We ran r²SCAN+rVV10 on TlI3 in R-3m and found that its volume is 47.7 Å³/atom.
We ran r²SCAN+rVV10 on NaPaCl6 in R-3 and found that its formation energy is -2.19 eV/atom.